Simulation summary

HF adsorbed on dried amorphous SiO2, with strained, exposed Si and 1.4 free OH per nm², coverage 0.69 per nm², intact
functional: HSE06-D3//r2SCAN+rVV10
remark: the same calculation in r2SCAN+rVV10 missed its lab check; one small patch, and a learned potential made the glass; the surface is metastable, as it has a lower form
adsorption energy (negative if bound): -0.67 eV